Computed values

According to an NMR calculation (GIPAW in r2SCAN-L, calibrated on measured shifts), CaO8V2Zr in I-4m2 (element: O) has a mean oxygen-17 NMR chemical shift of 598 ppm.